First-principles data

NaFeGa4O8 [P2/m] was studied in LDA+U, by the generalised Bloch theorem, where its spin-spiral wavelength λ (generalised Bloch theorem) equals 8 Å.

Within r2SCAN+rVV10, NaZnBi [P4/nmm, no. 129] is found to have a heat of formation of -0.26 eV atom⁻¹.

MgSn3As2Br2 [P-3m1] was studied in r2SCAN+rVV10, where its ρ_calc equals 5.47 g cm⁻³, its decomposition energy ΔE_d (compound minus competing phases) equals 30 meV atom⁻¹, its E_coh equals 3.32 eV atom⁻¹ and its density of states at the Fermi energy equals 0.19 per eV per atom.

Within r2SCAN meta-GGA, TiTaB4 [Immm] is found to have a shear modulus of 252 GPa and a modulus of elasticity in tension of 586 GPa.